First-principles data

DFT-PBEsol gives cubic SrZrO3 (Pm-3m) (remark: doubtful) a hole mass (harmonic mean over directions) of 1.238 m_e.

DFT-r2SCAN gives rhombohedral InGaZnO₄ (IGZO) (R3m) (biaxial ε_∥ = +1.5%, (0001) plane) (remark: doubtful) a hole mass (harmonic mean over directions) of 1.227 m_e.

optB88-vdW predicts that monoclinic strontium zinc tungstate (uniaxial [010] strain of -0.75%) (remark: doubtful) has a hole mass (harmonic mean over directions) of 0.852 m_e.

mBJ gives low quartz (silica) (remark: doubtful) a hole mass (harmonic mean over directions) of 4.029 m_e.

DFT-PBEsol predicts that monoclinic Si₃GeO₈ (C2) (shear strain of +3.38% between the [010] and [001] directions) (remark: doubtful) has a hole mass (harmonic mean over directions) of 2.551 m_e.

DFT-PBEsol predicts that cubic strontium titanate (Pm3̄m) (uniaxial [110] strain of -1%) (remark: doubtful) has a hole mass (harmonic mean over directions) of 1.113 m_e.

revTPSS gives 15R-silicon carbide (+2.4% (0001) biaxial strain, out-of-plane dimension fixed) a hole mass (harmonic mean over directions) of 0.511 m_e, an energy relative to the unstrained cell of 21.07 meV/atom and a mean in-plane stress, positive in tension of 13.19 GPa. In experiments on unstrained SiC (4H, P63mc), the hole mass is 1 m_e (density-of-states).

DFT-PBEsol predicts that orthorhombic MgCdZn₂O₄ (Amm2) (uniaxial ε_[010] = +1.6%, ε_⊥ = 0) has a hole mass (harmonic mean over directions) of 0.469 m_e, an energy relative to the unstrained cell of 1.374 meV/atom and a uniaxial stress, positive in tension of 2.326 GPa.

LAK gives trigonal YGe₂InTe₅ (P3m1) (remark: doubtful: the gap is so narrow that the bands may be inverted) a hole mass (harmonic mean over directions) of 1.179 m_e.

DFT (LDA) predicts that monoclinic In₃AlP₂As₂ (Cm) (biaxial ε_∥ = +1.5%, (100) plane) has a hole mass (harmonic mean over directions) of 0.089 m_e, an energy relative to the unstrained cell of 4.881 meV/atom and a mean in-plane stress, positive in tension of 2.061 GPa.

r2SCAN+rVV10 predicts that monoclinic SnGe₃Si₂N₈ (Pm) (remark: doubtful) has a hole mass (harmonic mean over directions) of 1.817 m_e.

GFN1-xTB (tight binding) gives monoclinic SnGeSi₄N₈ (Pm) a hole mass (harmonic mean over directions) of 2.431 m_e, a shear modulus (Hill average) of 65.72 GPa, a Young's modulus (Hill average) of 170.9 GPa, a Poisson's ratio (Hill average) of 0.300 and a Vickers hardness (empirical estimate) of 9.924 GPa.